Computed values

compound; case; functional; remark; result
gaseous ZnEt(iPr); name: ethyl(isopropyl)zinc; ωB97X-D3(BJ); -; ZPE correction 4.296 eV
a-In-Zn-O (cation ratio In:Zn = 1:3); Zn atom (bonded to 4 O at 1.91 to 2.13 Å), non-defective cell, melt-quench realization 3; r²SCAN; "such values missed their lab check; a learned potential made the glass"; "⁶⁷Zn quadrupole coupling C_Q (eQV_zz/h) 20.3 MHz; electric field gradient asymmetry parameter 0.72"
a-Al2O3 (7.2 OH/nm²); "reaction [C2H3O2]* + MoCp2H2 → H* + [C2H3O2]MoH(C5H5)2* (MoCp2H2 = bis(cyclopentadienyl)dihydridomolybdenum) at a full inhibitor layer of acetic acid (bound by AcOH + OH* → C2H3O2* + H2O; 5.4 per nm²), 1.11 nm² of surface per supercell"; HSE06-D3(BJ)//r2SCAN+rVV10; "not checked against measurements; one patch of a glass that a learned potential made; other bonds change too; the reference layer relaxed to a lower form; the slab has a lower form"; energy of the adsorbed products relative to the separated reactants 1.42 eV
clean TiN(100) surface; "reaction [C2F3O2]* + Ru(tmm)(CO)3 → [C2F3O2]Ru(tmm)(CO)2* + CO (Ru(tmm)(CO)3 = tricarbonyl(trimethylenemethane)ruthenium) at a full inhibitor layer of CF3COOH (bound by CF3COOH → C2O2F3* + ½ H2; 5.6 per nm²), at a gas pressure of 10 Pa, in a 1.78 nm² simulation cell"; transition-state theory on r2SCAN+rVV10; "not checked against measurements; from a constrained structure, not a true saddle; its electronic state is in doubt; the final products' energy is unknown; with estimated vibrations"; "log10 of the net rate per site in s⁻¹ at 150 °C, ignoring competing reactions -91.0; log10 of the net rate per site in s⁻¹ at 250 °C, ignoring competing reactions -74.0; log10 of the net rate per site in s⁻¹ at 350 °C, ignoring competing reactions -62.5"